cubic YScCu<sub>4</sub> (F-43m, no. 216)
functional: r²SCAN
average net Bader charge per Y atom: 1.52 e
average net Bader charge per Sc atom: 1.46 e
average net Bader charge per Cu atom: -0.74 e

Al2S2IBr (Cm)
functional: r2SCAN+rVV10
average net Bader charge per Al atom: 2.32 e
average net Bader charge per S atom: -1.57 e
average net Bader charge per I atom: -0.71 e
average net Bader charge per Br atom: -0.79 e